First-principles data

Compound; Case; Functional; Remark; Result
bare W(110) surface; "bis(cyclopentadienyl)dimethylhafnium adsorbed on a full inhibitor layer of pyridine (bound by pyridine → C5H4N* + ½ H2; 4.7 per nm²), cell footprint 1.48 nm², gas pressure set to 10 Pa"; transition-state theory on rev-vdW-DF2//r2SCAN+rVV10; "not checked against measurements; with estimated vibrations"; log₁₀ of the equilibrium fractional surface coverage of the undissociated molecule at 250 °C, reactions excluded -9.2
amorphous Ta2O5 surface with an OH density of 4.7 nm⁻²; "H2O adsorbed on a full inhibitor layer of trimethoxy(propyl)silane (bound by Si(nPr)(OMe)3 + H* → SiC5H13O2* + CH4O; 1.6 per nm²), cell footprint 1.27 nm², gas pressure set to 10 Pa"; transition-state theory on rev-vdW-DF2//r2SCAN+rVV10; "r2SCAN+rVV10 missed its lab check on layers' densities and losses; one patch of a glass that a learned potential made; the slab has a lower form"; log₁₀ of the equilibrium fractional surface coverage of the undissociated molecule at 250 °C, reactions excluded -6.9
non-crystalline Si3N4 with 4.3 surface NH2 and 4.3 surface NH per square nanometer; "bis(ethylcyclopentadienyl)ruthenium adsorbed on a full inhibitor layer of acetylacetone (enol) (bound by Hacac + NH2* → C5H7O2* + NH3; 3.4 per nm²), cell footprint 1.16 nm², gas pressure set to 10 Pa"; transition-state theory on r2SCAN+rVV10; "not checked against measurements; one patch of a glass that a learned potential made; the slab has a lower form; with estimated vibrations"; log₁₀ of the equilibrium fractional surface coverage of the undissociated molecule at 250 °C, reactions excluded -7.8
bare Co(0001); "MoO2Cl2 adsorbed on a full inhibitor layer of 3-hexyne (bound by hexyne → C6H9* + ½ H2; 3.4 per nm²), less one molecule per cell,, 1.47 nm² cell, gas at 10 Pa"; transition-state theory on optB88-vdW//r2SCAN+rVV10; "not checked against measurements; the reference layer relaxed to a lower form; with estimated vibrations"; log₁₀ of the equilibrium fractional surface coverage of the undissociated molecule at 400 °C, reactions excluded 0.0
amorphous SiO2 with 4.1 F per nm²; (dimethylamino)trimethylsilane adsorbed, 1.45 nm² cell, gas at 10 Pa; transition-state theory on rev-vdW-DF2//r2SCAN+rVV10; "not checked against measurements; one patch of a glass that a learned potential made; the slab has a lower form"; log₁₀ of the equilibrium fractional surface coverage of the undissociated molecule at 250 °C, reactions excluded -9.1
TiN(111) with a full monolayer of O at the next-layer N lattice sites and 1/3 ML H bonded to O; "MoCl5 adsorbed on a full inhibitor layer of trimethoxy(propyl)silane (bound by Si(nPr)(OMe)3 + H* → SiC5H13O2* + CH4O; 1.8 per nm²), less one molecule per cell,, cell footprint 1.62 nm², gas pressure set to 10 Pa"; transition-state theory on r2SCAN+rVV10; "not checked against measurements; each molecule is taken to wait as the bound ion; the adsorbed precursor is ionized, so this holds only at about one per cell; with estimated vibrations"; log₁₀ of the equilibrium fractional surface coverage of the undissociated molecule at 400 °C, reactions excluded 0.0
amorphous Al2O3 with 7.2 OH per nm²; "MoO2Cl2 adsorbed on a full inhibitor layer of phenol (bound by phenol + OH* → C6H5O* + H2O; 3.6 per nm²), less one molecule per cell,, 1.11 nm² cell, gas at 10 Pa"; transition-state theory on HSE06-D3(BJ)//r2SCAN+rVV10; "not checked against measurements; one patch of a glass that a learned potential made; the slab has a lower form; with estimated vibrations"; log₁₀ of the equilibrium fractional surface coverage of the undissociated molecule at 400 °C, reactions excluded -5.3
a-WO3 with 4.1 OH/nm² (W native oxide model); bis(tert-butylimido)bis(dimethylamido)molybdenum adsorbed, cell footprint 1.46 nm², gas pressure set to 10 Pa; transition-state theory on rev-vdW-DF2//r2SCAN+rVV10; "not checked against measurements; one patch of a glass that a learned potential made"; log₁₀ of the equilibrium fractional surface coverage of the undissociated molecule at 250 °C, reactions excluded -7.6
amorphous HfO2 surface with an OH density of 6.7 nm⁻²; "tetrakis(tert-butoxo)hafnium adsorbed on a full inhibitor layer of butanethiol (bound by BuSH + OH* → C4H9S* + H2O; 3.3 per nm²), cell footprint 1.19 nm², gas pressure set to 10 Pa"; transition-state theory on HSE06-D3(BJ)//r2SCAN+rVV10; "not checked against measurements; crowded by its periodic images; one patch of a glass that a learned potential made; with estimated vibrations"; log₁₀ of the equilibrium fractional surface coverage of the undissociated molecule at 250 °C, reactions excluded -7.2
bare Ru(0001); "HfCl4 adsorbed on a full inhibitor layer of trimethylamine (bound by NMe3 → C3H8N* + ½ H2; 3.2 per nm²), less one molecule per cell,, 1.57 nm² cell, gas at 10 Pa"; transition-state theory on rev-vdW-DF2//r2SCAN+rVV10; "not checked against measurements; with estimated vibrations"; log₁₀ of the equilibrium fractional surface coverage of the undissociated molecule at 250 °C, reactions excluded 0.0
bare Cu(111) surface; "RuO4 adsorbed on a full inhibitor layer of butylphosphonic acid (bound by BuPO3H2 → PC4H10O3* + ½ H2; 5.4 per nm²), less one molecule per cell,, cell footprint 1.48 nm², gas pressure set to 10 Pa"; transition-state theory on rev-vdW-DF2//r2SCAN+rVV10; "not checked against measurements; it binds more strongly between the inhibitors; the adsorbed precursor is ionized, so this holds only at about one per cell; the reference layer relaxed to a lower form; with estimated vibrations"; log₁₀ of the equilibrium fractional surface coverage of the undissociated molecule at 250 °C, reactions excluded -6.1
clean NiAl (110) facet; HfCl4 adsorbed, cell footprint 0.92 nm², gas pressure set to 10 Pa; transition-state theory on optB88-vdW//r2SCAN+rVV10; not checked against measurements; log₁₀ of the equilibrium fractional surface coverage of the undissociated molecule at 250 °C, reactions excluded -0.2